Simulation summary

formula	space group	theory	result
Cu2AuTaSe4	P-42m, No. 111	r2SCAN, averaged at 300 K	mean hole effective mass mh* 0.73 m_e
NaHf2N3	Immm, No. 71	PBEsol	volume 11.8 Å^3/atom
NaSn2Cl5	I4/mcm, No. 140	r2SCAN	r2SCAN-calculated ε_inf 4.26
La2RhGe3	P-6m2	r2SCAN	ρ_calc 7.13 g/cc; signed distance to the hull of all other phases (positive above) 130 meV/atom; E_coh 5.00 eV/atom; D(EF) 0.74 per eV per atom
Tl2SnBr2F4	C2/m	r2SCAN+rVV10	volume 22.3 Å^3/atom
NbOI2 (niobium oxydiiodide)	C2, No. 5	r2SCAN+D4	ρ_calc 5.44 g/cc; signed distance to the hull of all other phases (positive above) -38 meV/atom
Rb2NaAlBi2	Ibam, No. 72	r2SCAN+rVV10	ρ_calc 4.93 g/cc; signed distance to the hull of all other phases (positive above) -63 meV/atom; E_coh 2.44 eV/atom
Bi2TaO5F	Pca21, No. 29	r2SCAN	magnetic moment per atom 0.00 μ_B/atom